Simulation summary

| Formula | System | Functional | Remark | ΔE_mix vs. isostructural 2D Bi2Sb4Se6Te3 and 2D In2Sb4Se6Te3 [meV per atom] |
|---|---|---|---|---|
| InBiSb4Se6Te3 | ultrathin sheet | HSE06 | doubtful: it includes the strain energy of another functional's geometry | 1.466 |